Calculated properties

a free pair of neutral rubidium and molybdenum atoms (lowest electronic state found, relative to the separate atoms) was studied in scalar-relativistic r2SCAN (remark: not checked against measurements), where its interaction energy (2.4 Å apart) equals 1.069 eV, its interaction energy (2.6 Å apart) equals 0.418 eV, its interaction energy (2.8 Å apart) equals 0.007 eV and its interaction energy (3 Å apart) equals -0.248 eV.
a free pair of neutral silicon and cadmium atoms (lowest electronic state found, relative to the separate atoms) was studied in scalar-relativistic Hartree-Fock (remark: not checked against measurements), where its interaction energy (0.5 Å apart) equals 1257.2 eV, its interaction energy (0.6 Å apart) equals 726.7 eV, its interaction energy (0.7 Å apart) equals 449.8 eV, its interaction energy (0.8 Å apart) equals 285.1 eV, its interaction energy (0.9 Å apart) equals 175.3 eV and its interaction energy (1 Å apart) equals 109.2 eV.
Within scalar-relativistic ωB97M-V, a free pair of neutral chlorine and silver atoms (lowest electronic state found, relative to the separate atoms) (remark: not checked against measurements) is found to have an interaction energy (2 Å apart) of -2.607 eV.
Within scalar-relativistic LDA, a free pair of neutral hydrogen and selenium atoms (lowest electronic state found, relative to the separate atoms) (remark: not checked against measurements) is found to have an interaction energy (0.6 Å apart) of 46.46 eV, an interaction energy (0.7 Å apart) of 26.27 eV, an interaction energy (0.8 Å apart) of 13.90 eV, an interaction energy (0.9 Å apart) of 6.309 eV, an interaction energy (1 Å apart) of 1.690 eV and an interaction energy (1.1 Å apart) of -1.068 eV.
Within scalar-relativistic PBE0, an isolated pair of neutral Si and K atoms (lowest electronic state found, relative to the separate atoms) (remark: not checked against measurements) is found to have an interaction energy (1 Å apart) of 82.41 eV, an interaction energy (1.1 Å apart) of 54.50 eV, an interaction energy (1.2 Å apart) of 36.07 eV, an interaction energy (1.3 Å apart) of 24.12 eV, an interaction energy (1.4 Å apart) of 16.39 eV and an interaction energy (1.5 Å apart) of 11.32 eV.
a free pair of neutral beryllium and copper atoms (lowest electronic state found, relative to the separate atoms) was studied in scalar-relativistic MP2 (remark: not checked against measurements), where its interaction energy (1.4 Å apart) equals 2.038 eV, its interaction energy (1.5 Å apart) equals 0.629 eV, its interaction energy (1.6 Å apart) equals -0.302 eV and its interaction energy (1.8 Å apart) equals -1.221 eV.
Within scalar-relativistic r2SCAN, an isolated pair of neutral Cu and Ge atoms (lowest electronic state found, relative to the separate atoms) (remark: not checked against measurements) is found to have an interaction energy (2 Å apart) of -2.138 eV.
a free pair of neutral cadmium and tungsten atoms (lowest electronic state found, relative to the separate atoms) was studied in scalar-relativistic LDA (remark: not checked against measurements), where its interaction energy (0.9 Å apart) equals 418.8 eV and its interaction energy (1 Å apart) equals 259.2 eV.
Within scalar-relativistic CCSD(T), a free pair of neutral silicon and copper atoms (lowest electronic state found, relative to the separate atoms) (remark: not checked against measurements) is found to have an interaction energy (0.2 Å apart) of 7744.7 eV, an interaction energy (0.25 Å apart) of 4890.1 eV, an interaction energy (0.3 Å apart) of 3192.0 eV, an interaction energy (0.35 Å apart) of 2163.2 eV, an interaction energy (0.4 Å apart) of 1504.5 eV and an interaction energy (0.45 Å apart) of 1075.3 eV.
Within scalar-relativistic MP2, an isolated pair of neutral I and Xe atoms (lowest electronic state found, relative to the separate atoms) (remark: not checked against measurements) is found to have an interaction energy (1.4 Å apart) of 82.38 eV, an interaction energy (1.5 Å apart) of 58.94 eV, an interaction energy (1.6 Å apart) of 42.26 eV, an interaction energy (1.8 Å apart) of 22.22 eV, an interaction energy (2 Å apart) of 11.72 eV and an interaction energy (2.2 Å apart) of 5.989 eV.
a free pair of neutral hydrogen and fluorine atoms (lowest electronic state found, relative to the separate atoms) was studied in scalar-relativistic Hartree-Fock (remark: not checked against measurements), where its interaction energy (0.25 Å apart) equals 151.7 eV, its interaction energy (0.3 Å apart) equals 96.45 eV, its interaction energy (0.35 Å apart) equals 61.60 eV, its interaction energy (0.4 Å apart) equals 39.02 eV, its interaction energy (0.45 Å apart) equals 24.12 eV and its interaction energy (0.5 Å apart) equals 14.17 eV.
Within scalar-relativistic Hartree-Fock, an isolated pair of neutral La and Tl atoms (lowest electronic state found, relative to the separate atoms) (remark: not checked against measurements) is found to have an interaction energy (0.9 Å apart) of 601.2 eV, an interaction energy (1 Å apart) of 381.6 eV and an interaction energy (1.1 Å apart) of 246.9 eV.
Within scalar-relativistic ωB97M-V, a free pair of neutral germanium and niobium atoms (lowest electronic state found, relative to the separate atoms) (remark: not checked against measurements) is found to have an interaction energy (0.7 Å apart) of 615.3 eV, an interaction energy (0.8 Å apart) of 369.3 eV, an interaction energy (0.9 Å apart) of 232.7 eV, an interaction energy (1 Å apart) of 150.0 eV, an interaction energy (1.1 Å apart) of 97.30 eV and an interaction energy (1.2 Å apart) of 63.10 eV.
Within scalar-relativistic LDA, a free pair of neutral bromine and yttrium atoms (lowest electronic state found, relative to the separate atoms) (remark: not checked against measurements) is found to have an interaction energy (0.7 Å apart) of 663.0 eV, an interaction energy (0.8 Å apart) of 411.0 eV, an interaction energy (0.9 Å apart) of 267.1 eV, an interaction energy (1 Å apart) of 177.4 eV, an interaction energy (1.1 Å apart) of 118.7 eV and an interaction energy (1.2 Å apart) of 79.87 eV.
Within scalar-relativistic Hartree-Fock, a free pair of neutral helium and aluminum atoms (lowest electronic state found, relative to the separate atoms) (remark: not checked against measurements) is found to have an interaction energy (1.2 Å apart) of 4.668 eV, an interaction energy (1.3 Å apart) of 3.307 eV, an interaction energy (1.4 Å apart) of 2.432 eV, an interaction energy (1.5 Å apart) of 1.848 eV, an interaction energy (1.6 Å apart) of 1.439 eV and an interaction energy (1.8 Å apart) of 0.905 eV.
a free pair of neutral iron and tantalum atoms (lowest electronic state found, relative to the separate atoms) was studied in scalar-relativistic PBE0 (remark: not checked against measurements; lacks spin-orbit coupling, which matters here), where its interaction energy (1.6 Å apart) equals 1.524 eV and its interaction energy (1.8 Å apart) equals -0.889 eV.
a free pair of neutral chromium and iridium atoms (lowest electronic state found, relative to the separate atoms) was studied in scalar-relativistic LDA (remark: not checked against measurements), where its interaction energy (0.7 Å apart) equals 695.0 eV, its interaction energy (0.8 Å apart) equals 390.5 eV and its interaction energy (0.9 Å apart) equals 225.2 eV.
Within scalar-relativistic CCSD(T), an isolated pair of neutral Zr and In atoms (lowest electronic state found, relative to the separate atoms) (remark: not checked against measurements; less sure, as one determinant describes the pair poorly) is found to have an interaction energy (1.8 Å apart) of 9.810 eV and an interaction energy (2.6 Å apart) of -1.000 eV.
a free pair of neutral aluminum and cesium atoms (lowest electronic state found, relative to the separate atoms) was studied in scalar-relativistic CCSD(T) (remark: not checked against measurements), where its interaction energy (2.2 Å apart) equals 2.576 eV, its interaction energy (2.4 Å apart) equals 1.187 eV, its interaction energy (2.6 Å apart) equals 0.396 eV and its interaction energy (2.8 Å apart) equals -0.037 eV.
Within scalar-relativistic LDA, an isolated pair of neutral Fe and Cu atoms (lowest electronic state found, relative to the separate atoms) (remark: not checked against measurements) is found to have an interaction energy (1.2 Å apart) of 26.30 eV, an interaction energy (1.3 Å apart) of 15.74 eV, an interaction energy (1.4 Å apart) of 8.920 eV, an interaction energy (1.5 Å apart) of 4.501 eV, an interaction energy (1.6 Å apart) of 1.721 eV and an interaction energy (1.8 Å apart) of -1.132 eV.
Within scalar-relativistic r2SCAN, a free pair of neutral selenium and antimony atoms (lowest electronic state found, relative to the separate atoms) (remark: not checked against measurements) is found to have an interaction energy (2.2 Å apart) of -2.999 eV.
Within scalar-relativistic Hartree-Fock, an isolated pair of neutral Br and Ta atoms (lowest electronic state found, relative to the separate atoms) (remark: not checked against measurements) is found to have an interaction energy (0.8 Å apart) of 524.4 eV, an interaction energy (0.9 Å apart) of 326.8 eV and an interaction energy (1 Å apart) of 209.0 eV.
Within scalar-relativistic Hartree-Fock, a free pair of neutral germanium and osmium atoms (lowest electronic state found, relative to the separate atoms) (remark: not checked against measurements) is found to have an interaction energy (0.8 Å apart) of 486.1 eV and an interaction energy (0.9 Å apart) of 297.5 eV.
an isolated pair of neutral S and Te atoms (lowest electronic state found, relative to the separate atoms) was studied in scalar-relativistic CCSD(T) (remark: not checked against measurements), where its interaction energy (0.45 Å apart) equals 2037.7 eV, its interaction energy (0.5 Å apart) equals 1524.5 eV, its interaction energy (0.6 Å apart) equals 909.0 eV, its interaction energy (0.7 Å apart) equals 545.2 eV, its interaction energy (0.8 Å apart) equals 335.6 eV and its interaction energy (0.9 Å apart) equals 216.0 eV.